## Cu (001)/ZrO2 (101) (tetragonal zirconia structure)
r²SCAN+rVV10 with HSE06 band edges results
electron barrier: 1.61 eV
observed: Cu on ZrO2: Schottky barrier for electrons = 3.25 eV (ALD film on (100) Si, internal photoemission)